{"compound": "Ti3Sn", "space_group": "Pm-3m", "system": "+1.5% uniaxial strain along [001]", "method": "DFT (PBEsol)", "DOS near EF (about ±0.2 eV) [states/eV per atom]": 1.364, "mean magnitude of the group velocity on the Fermi surface [10⁵ m/s]": 1.925, "E_strained − E_unstrained [meV/atom]": 0.229, "uniaxial tensile stress (negative in compression) [GPa]": 0.343}
{"compound": "CaFeO2", "space_group": "P4/mmm", "method": "PBE+U", "DOS near EF (about ±0.2 eV) [states/eV per atom]": 0.117, "spin polarisation near the Fermi level [%]": -16.48, "maximum site-projected spin moment [μ_B]": 3.645}